Calculated properties

1. monoclinic (P21/c) ZrO2 with La on 6.25% of the cation sites and compensating vacancies on 1.56% of the O sites, clamped to the polar phase's (111) plane at 0% biaxial strain, in its own lowest orientation, one quasi-random Zr30La2O63 cell: DFT (LDA) (remark: not checked against measurements) shortest lattice parameter of the pseudocubic cell 4.923 angstrom, second-longest pseudocubic lattice parameter 5.048 angstrom, maximum pseudocubic lattice parameter 5.271 angstrom
2. monolayer PtSe2 on monolayer HfS2 (parallel, AbC BcA stacking), bottom-up stacking notation, uppercase anions, strained into a commensurate 1×1 cell: HSE06-D3(BJ) on r2SCAN+rVV10 geometries (remark: not checked against measurements) electrostatic potential offset between vacuum plateaus (top minus bottom) -8.1 mV
3. clean (110) facet of W, tricarbonyl(cycloheptatriene)molybdenum adsorbed, A = 1.13 nm² per cell: r2SCAN+rVV10 (remark: the adsorbed molecule has a nearly broken bond) adsorption energy of the intact molecule, negative when bound -6.57 eV
4. Ta(110) with one in four surface atoms substituted by Pt: r2SCAN+rVV10 (remark: the added element's arrangement is assumed) E_vac − E_F 4.59 eV
5. clean Si(001)-2×1, band of the rock of AsH2 bonded to Si (one mode per cell) at the reacting site after the step AsH3(g) → AsH2* + H* (at the two atoms of one dimer (bare Si and bare Ge)), 2.4 nm² cell: rev-vdW-DF2 (remark: not checked against measurements; the product may have lower forms) integrated IR absorption intensity per cell, polarised along the surface normal 2.0 km/mol
6. a-HfO2 with a surface OH coverage of 6.7 per nm², reaction [CH3S]* + Hf(NMe2)4 → NMe2* + [CH3S]Hf(NMe2)3 (Hf(NMe2)4 = tetrakis(dimethylamido)hafnium) at a full inhibitor layer of methanethiol (bound by MeSH + OH* → CH3S* + H2O; 3.3 per nm²), A = 1.19 nm² per cell: ωB97M-V//r2SCAN+rVV10 (remark: not checked against measurements; from a constrained structure, not a true saddle; one patch of a glass that a learned potential made; the products lie above the transition state) transition-state energy relative to the separated reactants -0.57 eV
7. hydroxylated α-cristobalite SiO2(101) (single silanols, 4.9 OH/nm²), Si atom (in H3O3Si; bonded to 2 H and O, and to O of the surface) of the adsorbed product of the step O-SiH3* + O3 → O-SiH2(OOOH)* (earlier: SiH3(NiPr2) binds at O-H and loses NiPr2 as HNiPr2), coverage 0.61 × 10¹⁴ cm⁻²: HSE06 ΔSCF on r2SCAN+rVV10 geometries (remark: its lab check passed, but had no case like this; the product may have lower forms) BE(Si 2p3/2) relative to E_vac of the surface prior to adsorption (single-line experimental calibration) 107.89 eV, Si 2p3/2 chemical shift referenced to the substrate's own Si 2p3/2 line -0.80 eV
8. the reaction Al(CH3CH(CH2)CH3)(acac)* → Al(CH3CH(CH2)CH3)* + acac* on Al-terminated RuAl(100), acac: acetylacetonate: r2SCAN+rVV10//rev-vdW-DF2 (remark: this method puts whole depositions too far uphill) Δ_rE for separately adsorbed species 2.46 eV
9. gaseous LaCl2, name: lanthanum dichloride: ωB97M-V//ωB97X-D3(BJ) La 6s character of the added electron's orbital in the geometry-optimised anion 70 %, La 5d character of the added electron's orbital in the geometry-optimised anion 21 %, fraction of the excess-electron orbital not spanned by the occupied free-atom shells at the anion equilibrium geometry 8 %, root-mean-square radius of the excess electron's orbital at the optimized anion geometry 2.7 angstrom
10. 67° asymmetrical (-1 3 -1)//(-2 0 1) grain boundary in TiSi2 (C54), axes labelled so that a < b < c: DFT-r2SCAN areal excess volume 0.07 angstrom, minimum Si-Si distance 2.35 angstrom, minimum Si-Ti distance 2.45 angstrom, minimum Ti-Ti distance 2.80 angstrom
11. the gas-phase reaction SeH(hmds) → SeH + hmds, hmds: bis(trimethylsilyl)amido: r2SCAN-D4//PBE0-D3(BJ) (remark: not checked against measurements) ΔH_diss(298 K) of the bond 230.6 kJ mol⁻¹
12. C2H4 adsorbate on the clean (110) surface of molybdenum, molecularly adsorbed at 0.89 per nm²: rev-vdW-DF2 (remark: at best metastable, as a reacted form is lower in r2SCAN+rVV10) d_min(C_ads-Mo_surf) 2.19 angstrom
13. BN (F-43m), Na-on-B substitution (NaB), defect density 1e20 cm-3, +1 charge state, 3 unpaired spins, electron-phonon scattering not included: PBEsol (partly with r2SCAN force constants) + T-matrix and Boltzmann transport (remark: the same calculation in r2SCAN missed its lab check on dopants that give free carriers; leaves out scattering by the defect's spin or reorientation; from a small supercell, whose images affect the defect strongly) lattice thermal conductivity κ_L at 300 K in the mass-only approximation for defect scattering 640 W/mK
14. gas-phase dissociative electron attachment e⁻ + n-Si4H10 → SiH3SiHSiH2SiH3 + H⁻, parent molecule: tetrasilane: CCSD(T)//ωB97X-D3(BJ) (remark: not checked against measurements) thermochemical threshold at 0 K 2.93 eV
15. decomposition of adsorbed CH2CH to adsorbed CH2 and adsorbed CH on the Ir(211) surface: RPBE//rev-vdW-DF2 energy barrier for the surface reaction from the adsorbed initial state 1.44 eV
16. HfZrO4 (Pc), interstitial H, net spin 0 μB at charge +1 and 1 μB at charge 0: DFT-HSE06 (remark: one charge is never the lowest (negative U); from an extrapolated curve; such barriers missed their lab check, and real ones can be far lower) ΔE_b for electron capture, q = +1 (classical, from potential energy curves along the configuration coordinate) 0.10 eV, Marcus barrier for conduction-band electron capture by the +1 charge state 0.12 eV
17. dissociation of an isolated SnCl2(OH) molecule into SnCl(OH) and Cl⁻ upon capture of a free electron: CCSD(T)//ωB97X-D3(BJ) (remark: not checked against measurements) thermochemical threshold at 0 K -1.83 eV
18. hydroxylated α-Al2O3(0001) slab carrying 15.3 bridging OH groups per square nanometer of surface, Hf atom (bonded to 4 O, and to O of the surface) of intact adsorbed Hf(OEt)4, coverage 0.73 × 10¹⁴ cm⁻²: HSE06 ΔSCF on r2SCAN+rVV10 geometries (remark: its lab check passed, but had no case like this; its calibration, in a metal, may not carry over; less sure for a transition metal in a compound) BE(Hf 4f7/2) relative to E_vac of the surface prior to adsorption (single-line experimental calibration) 20.87 eV
19. Cl substitution for Cu at the (112)[1-10] symmetric tilt GB in CuAl2 (θ phase), Γ = 1/0.83 atoms/nm²: DFT-r2SCAN (remark: not checked against measurements; the fracture surfaces are metastable) Rice-Wang strengthening energy per solute atom (positive = strengthening, negative = embrittling), solute in its most stable site on either fracture surface -3.17 eV, Δ(2γ_int), solute at its most stable site on either fracture surface -0.61 J m⁻², energy to transfer the solute from a substitutional site in bulk CuAl2 to its most stable site on either fracture surface -4.65 eV
20. isolated Sc⁰–Rh⁰ atom pair, lowest-energy electronic solution found: scalar-relativistic r2SCAN ΔE from the lowest to the next-lowest electronic configuration found at R = 1.5 Å 0.95 eV
21. P-4m2 Si3Ge with 7.5×10²⁰ Al atoms/cm³ occupying 6.25% of the Ge positions, periodically doped ordered alloy, neutral impurities, r2SCAN cell parameters from before doping, excluding SOC: TASK on r2SCAN geometries (remark: not checked against measurements) doped-to-undoped band velocity ratio at the Fermi surface, corrected for supercell band folding 0.98, fraction of spectral weight remaining in the unfolded band at the Fermi surface (FS) 93 %, contribution of aluminum orbitals to the band on the Fermi surface (FS) 2.9 %, band weight on replaced host atom (undoped, at FS) 2.2 %
22. A-type La2O3, Al-on-La substitution (AlLa), charge +1, spin 1/2, about Cs symmetry, nucleus: Al with 4 O at 1.80 to 1.81 Å, part of the defect, 3.39 Å from the atom with the most spin: DFT-HSE06 ²⁷Al quadrupolar coupling constant 8.07 MHz, EFG asymmetry parameter η 0.14, spin density integrated over the atom's Voronoi cell -0.003 electrons
23. the aqueous equilibrium [Zn(C2H4NO2)(H2O)4]⁺ ⇌ [Zn(C2H4NO2)(OH)(H2O)3] + H⁺, ligand, in any protonation state: glycinate: ωB97M-V/SMD//B3LYP-D4 with 12 explicit outer waters (remark: this method missed its lab check; the method's mean absolute error on like measurements is 1.6 log units) ionisation constant pKa at 25 °C 9.3, Δ_rG° at 25 °C 52.9 kJ mol⁻¹
24. B20 RhSi, r2SCAN-relaxed structure: r2SCAN+SOC + Boltzmann transport with a constant relaxation time (remark: the same calculation in r2SCAN missed its lab check on Hall coefficients for a constant mean free path; the mean Hall coefficient's sign depends on the scattering that is assumed) ordinary R_H (295 K, B → 0) -48.0 ×10⁻¹⁰ m³/C